Calculations on Al(iPr-amd)Cl<sub>2</sub>/Ni<sub>2</sub>Al<sub>3</sub>(10-11) (Al-terminated) (iPr-amd: N,N'-diisopropylacetamidinate) with rev-vdW-DF2 (remark: this method missed its lab check; some starts fell apart, so it may be short-lived) yield an adsorption energy E<sub>ads</sub> (negative = bound) of -1.73 eV and a formation energy with Al(s), CH<sub>4</sub>(g), NH<sub>3</sub>(g), HCl(g) and H<sub>2</sub>(g) as reference species of 1.29 eV.
With HSE06 on r²SCAN geometries, we obtain for a Ga atom (bonded to 6 O; to 5 O without the defect; 3.78 Å from the defect) at an O vacancy (charge +2; the missing O was bonded to 3 Ga; nearest metals Ga at 1.9 Å, Ga at 2.4 Å, Ga at 2.7 Å, Ga at 3.0 Å and Ga at 3.2 Å) in Ga<sub>2</sub>O<sub>3</sub> in the amorphous phase (remark: such values missed their lab check; a learned potential made the glass) a ⁷¹Ga quadrupole coupling C_Q (eQV_zz/h) of 15.2 MHz.
With PBEsol, we obtain for vacancy-compensated Be-doped HfO<sub>2</sub> (monoclinic, P21/c) with 3.12% Be on cation sites and 1.56% vacancies on O sites (in-plane cell vectors of the polar phase's (001) plane scaled by +2% biaxial strain, own orientation of lowest energy, one special quasi-random Hf<sub>31</sub>BeO<sub>63</sub> cell) (remark: not checked against measurements) an energy difference from the polar Pca2_1 film, E − E<sub>film</sub>(Pca2_1) of -95.2 meV per formula unit.
With HSE06 on r²SCAN geometries, we obtain for an O atom (bonded to 3 Ga; 2.81 Å from the defect) at interstitial H (charge -1; as a hydroxyl; nearest metals Ga at 2.2 Å, Ga at 2.4 Å, In at 2.7 Å, In at 3.0 Å and Ga at 3.2 Å) in indium gallium oxide (amorphous, 1 In per 5 Ga) (remark: such values missed their lab check; a learned potential made the glass; metals trap two of the electrons, and in HSE06 such forms are almost never as stable as charge +1; includes a lasting rearrangement of the glass) a ¹⁷O quadrupole coupling constant (C_Q) of 7.32 MHz.
With HSE06, we obtain for Al<sub>Zr</sub>-V<sub>O</sub> in monoclinic zirconium oxide (P2<sub>1</sub>/c) (charge 0, spin 1/2, on the O site with 3 Zr at a mean 2.09 Å, about C1 symmetry, nucleus: Zr with 6 O at 2.04 to 2.29 Å, 3.45 Å from the atom with the most spin) (remark: hardly checked against measurements for such a metal; much of the isotropic part may be the PAW potential's error; the isotropic part is numerically unsure by about 3 MHz; the orbital term is left out, and may be large; the isotropic part lacks core polarization) a zirconium-91 principal hyperfine coupling (smallest in magnitude) of -37.4 MHz, a zirconium-91 principal hyperfine coupling (intermediate in magnitude) of -46.6 MHz and a ⁹¹Zr principal hyperfine coupling constant of largest magnitude of -75.6 MHz.
With r²SCAN+rVV10, we obtain for cleavage along the (0001) plane of hafnium disulphide (HfS<sub>2</sub>) (P-3m1) (1T phase) (remark: this method missed its lab check; leaves out plastic flow and lattice trapping) a critical mode-I stress intensity factor from the Griffith criterion of 0.105 MPa m^0.5.
Calculations on the etch step (*Ge)(*GeH)2Ge(OH) + H2O(g) → (*Ge)(*GeH)Ge(OH)2 + *GeH2 (H2O breaking the Ge-Ge chain bond) on H-terminated Ge(110) (one H per surface Ge atom) (1.36 nm² supercell) with HSE06-D3(BJ)//r²SCAN+rVV10 (remark: r2SCAN+rVV10 missed its lab check on barriers) yield an energy barrier from the adsorbed reactants to the transition state of 2.22 eV, a transition-state energy minus the sum of the isolated reactant energies of 1.88 eV and a reverse barrier height of 0.90 eV.
With HSE06 on r²SCAN geometries, we obtain for an In atom (bonded to 5 O at 2.04 to 2.18 Å) in indium zinc oxide (amorphous, 2 In per 1 Zn) (quenched sample no. 5, free of defects) (remark: such values missed their lab check, which had only other elements; a learned potential made the glass; the sign means little, as η is near 1) an indium-115 quadrupolar coupling C_Q of 193 MHz.
Calculations on a C atom (in C2H6ClO3Si; bonded to 3 H and Si) of the adsorbed product of the step O-SiMe2Cl* + O3 → O-SiMeCl(OOOMe)* (earlier: SiMe2Cl2 binds at O-H and loses Cl as HCl) on SiO<sub>2</sub>(101) (α-cristobalite, single SiOH: 4.9 nm⁻²) (0.61 nm⁻² coverage) with PBEsol ΔSCF on r²SCAN+rVV10 geometries (remark: not checked against measurements; the product may have lower forms) yield a core-level C 1s binding-energy shift (relative to C bonded to 3 H and Si in gaseous SiMe2Cl2) of -0.47 eV.
With ωB97M-V//r²SCAN+rVV10, we obtain for the ligand transfer F* + SiHCl3 → Cl* + SiHFCl2, which hands Cl to a top Zn atom (originally bonded to 4 F and 1 O) on surface-fluorinated wurtzite ZnO(10-10), θ(F) = 11.9 nm⁻² (surface unit cell of 1.34 nm²) (remark: not checked against measurements; the by-product is still bonded; the surface is metastable, as it has a lower form) a reaction energy before product desorption, relative to the separated reactants of -0.31 eV.
With r2SCAN, we obtain for an O atom (bonded to 3 In; 3.09 Å from the defect) at an O vacancy holding two H (charge +2; as one H on metal and a hydroxyl; the missing O was bonded to 4 In; nearest metals In at 2.2 Å, In at 2.2 Å, In at 2.2 Å, In at 2.7 Å and In at 3.8 Å) in indium gallium oxide (amorphous, 3 In per 1 Ga) (remark: such values missed their lab check; a learned potential made the glass) a ¹⁷O quadrupole coupling constant (C_Q) of 4.28 MHz and an EFG asymmetry parameter η of 0.22.
With r²SCAN on r²SCAN+rVV10 geometries, we obtain for intact adsorbed Ta(NMe2)5 on NH<sub>2</sub>/NH-terminated β-Si<sub>3</sub>N<sub>4</sub>(0001) with 6.0 NH<sub>2</sub> nm⁻² and 6.0 NH nm⁻² (0.67 nm⁻² coverage) an adsorbate-induced vacuum level shift relative to the adsorbate-free surface of 0.14 eV.
Calculations on rock salt Al0.75Sc0.25N with Mg on 8.33% of the cation sites and Hf on 8.33% of the cation sites (stress-free, one quasi-random Al28Sc12Hf4Mg4N48 cell) with r²SCAN+rVV10 yield a Hf effective coordination number of 5.9, an average length of bonds to Hf of 2.154 angstrom, a N effective coordination number of 5.8 and an average length of bonds to N of 2.108 angstrom.
With r²SCAN + Landauer transport, we obtain for interstitial O at the (011) twin boundary in MnP-type NiSi (1.51 solute atoms per nm²) (remark: this method missed its lab check on pure metals' clean boundaries; may not be converged) an additional specific resistance due to the solute of 0.59 fΩ m², an area-specific resistance of 2.43 fΩ m², an average reflection probability R of 57.8 % and a Landauer–Büttiker conductance per unit area of 0.2376 ×10¹⁵ S/m².
With HSE06, we obtain for tetragonal (P42/nmc) HfO2 with Sr on 3.12% of the cation sites and Ta on 6.25% of the cation sites (stress-free, one quasi-random Hf29Ta2SrO64 cell) (remark: not checked against measurements; the tetragonal cell is distorted, and is tetragonal only on average) a tr(ε<sub>∞</sub>)/3 of 4.47.
With r²SCAN+rVV10, we obtain for a short-circuited W(110)/wurtzite Al<sub>0.67</sub>Sc<sub>0.33</sub>N(0001)/W(110) capacitor (8 cation planes thick, ordered alloy with zigzag chains of the rarer cation, bcc W strained to fit the film, abrupt single-domain model, with 1/3 N removed for each outermost cation at its top interface, polarized away from the top interface, at the interface that the polarization points away from) (remark: not checked against measurements) a vertical distance between the outermost film cations and the electrode's surface plane of 2.43 angstrom, a first-layer buckling of the electrode of 0.38 angstrom, a net Bader charge on the half of the electrode adjacent to the interface of -0.52 e/nm², an average net charge on the film's outermost nitrogen atoms from Bader analysis of -2.00 e and a max. height of film N above the film's terminating cation layer of 0.80 angstrom.
With r²SCAN on r²SCAN+rVV10 geometries, we obtain for a Cl atom (bonded to Ti; one of 2 alike) of intact adsorbed TiCl4 on bare (110) face of GaAs (0.74 nm⁻² coverage) a ground-state Bader charge of Cl of -0.53 e, a QTAIM charge of Cl in the presence of the core hole, including the hole's charge of 0.07 e and a screening electrons gained by the adsorbate with the core hole (Bader count, which overstates charge transfer) of 0.38.
Calculations on atomic chlorine on the Ni-terminated (100) surface of δ-Ni<sub>2</sub>Si (lattice axes b < a < c), precovered with 7.6 CH<sub>3</sub> per nm² (1.05 nm² surface supercell) with rev-vdW-DF2 (remark: the layer rearranges into a higher form than its reference, and a lower one may exist; the search may have missed a lower arrangement of the layer) yield a net charge of the adsorbed species by Bader analysis of -0.56 e, a ΔΦ<sub>ads</sub> of 0.50 eV and an ω<sub>max</sub> of the adsorbate (harmonic) of 270 cm-1.
With r²SCAN+rVV10, we obtain for an MFM capacitor at V = 0 (film: Pca21 ZrO<sub>2</sub> (111), both electrodes: Ru (0001)) (6 cation planes thick, hcp Ru strained to fit the film, abrupt single-domain model, polarization counted from cubic fluorite, with 1 O removed for each outermost cation at its top interface, polarized toward the top interface) (remark: not checked against measurements) a mid-film out-of-plane polarization as a fraction of the bulk value of 84 %.
With HSE06 ΔSCF on r²SCAN+rVV10 geometries, we obtain for a surface Si atom (bonded to 3 Si, and to Mo of the adsorbate; 1.2 Å below the adsorbate-free surface's top heavy atom) beside reacted MoO2Cl2 (split into ClMoO2 (on Si) and Cl (on Si)) on clean Si(111)-(2×2) adatom–rest-atom surface (0.65 nm⁻² coverage) (remark: its lab check passed, but had no case like this; the real surface's full reconstruction is left out; other products may be lower; less sure, as electrons probably drifted into a level that the hole pulls down) a Si 2p3/2 binding energy (referenced to the vacuum level of the adsorbate-free surface, calibrated to one measured line) of 103.76 eV and an E<sub>B</sub>(Si 2p3/2) − E<sub>B</sub>(substrate Si 2p3/2) of -0.34 eV.
With rev-vdW-DF2, we obtain for the band of the Ge-H stretch of GeH bonded to three Si (one mode per cell) at the reacting site after the step Si-H* + Hf(NEtMe)4 → Si-Hf(NEtMe)3* + HNEtMe on Si0.5Ge0.5(100)-(2×1), with one H on each dimer atom (1.2 nm² cell) (remark: one random arrangement of the alloy; the product may have lower forms) a harmonic frequency of 1956 cm-1.
Calculations on the first transition state in the aqueous cleavage of the Si-N bond of Si(OSiH3)3-NHSiH3 (a cluster model of silicon oxynitride) by HO2⁻ (keeping its O-O bond) (3 further explicit waters, etchant at 1 mol/L, associative path; at this point: Si-O forms) with B3LYP-D4/C-PCM yield a length of the Si–N bond to the leaving group of 1.700 angstrom, a modulus of the imaginary frequency ω<sub>i</sub> of 79 cm-1, a d(Si–O) of the forming bond of 2.421 angstrom and an angle between the forming bond and the leaving-group bond of 81 degrees.
With HSE06 on r²SCAN geometries, we obtain for an O atom (bonded to 2 Ga and 1 Zn at 1.81 to 1.99 Å) (the higher in coupling of 2 such) in gallium zinc oxide (amorphous, 2 Ga per 1 Zn) (quenched sample no. 6, free of defects) (remark: such values missed their lab check; a learned potential made the glass; the sign means little, as η is near 1) a ¹⁷O quadrupole coupling constant (C_Q) of 4.48 MHz.
Calculations on the surface dissociation step CH<sub>3</sub>OH* + * → CH<sub>2</sub>OH* + H* on Al/Ru-terminated RuAl(110) with optB88-vdW//rev-vdW-DF2 (remark: not checked against measurements) yield a ΔE of reaction with adsorbates at infinite separation of -0.08 eV.